Calculated properties

With DFT (r2SCAN), we obtain for orthorhombic Cs2NiSb2 (Cmcm) a shear modulus of 8 GPa and a Young's modulus of 21 GPa.
Calculations on triclinic Ca2Lu6Hf2Te15 (P-1) with DFT (r2SCAN) yield a bulk modulus of 24 GPa.
Calculations on hexagonal K2Au3Te3 (P-62m) with DFT (r2SCAN) yield a density of 6.14 g/cm³, an energy above competing phases of 60 meV/atom, a cohesive energy of 2.89 eV/atom and a states at Fermi level of 0.18 per eV per atom.
Calculations on K2Bi4O11 (R-3c) with DFT (r2SCAN) yield a density of 7.47 g/cm³, a cohesive energy of 3.58 eV/atom and a states at Fermi level of 0.035 per eV per atom.
Calculations on a (0001)-oriented surface of hexagonal TlTi2CO2 (P6_3/mmc) with DFT (r2SCAN) yield a work function of 2.69 eV.
Calculations on tetragonal Mg4AlSbTe4 (I-4) with the study of doping limits (r²SCAN+rVV10, against HSE06's band edges) yield a p-type doping limit above the valence-band top of 1.26 eV, a n-type doping limit below the conduction-band bottom of 1.04 eV and a lower doping limit of 1.04 eV.
With r²SCAN+U+rVV10, we obtain for a (201)-oriented surface of tetragonal CuO (P4_2/mmc) (remark: perhaps lowered by a distortion) a surface energy of 1.49 J/m2.
Calculations on rhombohedral CaNi5In (R-3m) with DFT (r2SCAN) yield a density of 7.51 g/cm³, an energy above competing phases of 12 meV/atom, a cohesive energy of 4.12 eV/atom and a states at Fermi level of 0.63 per eV per atom.
Calculations on tetragonal ZrPdP2 (P4/nmm) with DFT (r2SCAN) yield a magnetic moment of 0.00 μB/atom.
With hybrid DFT (HSE06), we obtain for monoclinic KSiH3S (C2/m) a magnetic moment of 0.00 μB/atom.
Calculations on triclinic Mn5Ti(PO4)6 (P1) with r²SCAN+U yield a calculated least direct gap of 0.83 eV.
With DFT (PBEsol), we obtain for the (001) surface of Ba4SrGe3 (I4/mcm) a work function of 3.07 eV.
Calculations on K6Li4Ba5Mg5H30 (P1) with DFT (r2SCAN) yield a density of 2.60 g/cm³ and a cohesive energy of 2.44 eV/atom.
With DFT (r2SCAN), we obtain for the (111) surface of NiCu2Zn (P4/mmm) (no spin) a surface energy of 1.65 J/m2.
Calculations on neutral v_V in triclinic BaV8O21 (P-1) with DFT (r2SCAN) yield a change of the net moment by a vacancy of 1 μB.
With r²SCAN+D4, we obtain for trigonal Nb2CI2 (P-3m1) a density of 6.94 g/cm³, an energy above competing phases of 122 meV/atom and a states at Fermi level of 0.19 per eV per atom.
Calculations on triclinic Cd16Ge16AsN31 (P1) with r²SCANh yield a formation energy of -0.08 eV/atom.
With DFT (r2SCAN), we obtain for tetragonal KCaReO5 (P4/nmm) a mean surface energy of the equilibrium shape of 0.27 J/m², a share of the equilibrium shape on its main form of face of 48 %, a flatness of the equilibrium shape of 2.69, an elongation of the equilibrium shape of 1, a sphericity of the equilibrium shape of 0.79 and a formation energy of a 5 nm particle of -2.301 eV per atom.
With hybrid DFT (HSE06), we obtain for Sc6Ge7Br14Cl18 (P1) a calculated band gap of 3.32 eV.
Calculations on tetragonal LiHg2InS4 (I-4) with r²SCAN+rVV10 yield a calculated band gap of 1.27 eV.
Calculations on orthorhombic RbKAl2Ta2O6F6 (Imm2) with DFT (r2SCAN) yield a density of 4.80 g/cm³, an energy above competing phases of 29 meV/atom and a cohesive energy of 5.94 eV/atom.
Calculations on rhombohedral Li2CaHf2N4 (R-3m) with r²SCAN+rVV10 yield a volume of 11.2 Å³/atom.
With r²SCAN+rVV10, we obtain for orthorhombic BaNiO2 (Cmcm) a calculated band gap of 0.79 eV.
With the study of doping limits (r²SCAN+rVV10, against HSE06's band edges), we obtain for Tl4Au6Se5 (P31m) a n-type doping limit below the conduction-band bottom of 0.23 eV.
Calculations on the (0001) surface of Hf3CN (R3m) with DFT (r2SCAN) yield a surface energy of 2.26 J/m2.
Calculations on hexagonal WMoSe2S2 (P-6m2) with a fit to the RPA's screening (on r²SCAN's bands) yield an inverse range of the screening of 1.36 Å⁻¹.
Calculations on a (010)-oriented surface of orthorhombic ScPd5Au4 (Cmmm) (slab: large) with DFT (r2SCAN) yield an adsorption energy of O by r2SCAN of 2.79 eV, an adsorption energy of OOH by r2SCAN of 4.37 eV and an adsorption energy of O less that of OOH by r2SCAN of -1.57 eV.
Calculations on LaRuSiH (P4/nmm) with DFT (r2SCAN) yield a volume of 17.1 Å³/atom.
With r²SCAN+rVV10, we obtain for orthorhombic Li3TlGa2O6 (Cmc2_1) a bulk modulus of 97 GPa.
With DFT (r2SCAN), we obtain for NaNi34Zn23GaGe5 (Amm2) a density of 8.78 g/cm³, an energy above competing phases of 62 meV/atom, a cohesive energy of 3.56 eV/atom and a states at Fermi level of 0.44 per eV per atom.
Calculations on triclinic La16Ni7VO24F16 (P1) with r²SCAN+U (remark: the magnetic order is undecided) yield a largest atomic moment of 1.69 μB, a magnetisation of 0.04 T and a lead of parallel spins over the best other order of -46 meV per magnetic atom.
Calculations on tetragonal LiBaCaNbO5 (P4/nmm) with hybrid DFT (HSE06) yield a formation energy of -2.80 eV/atom.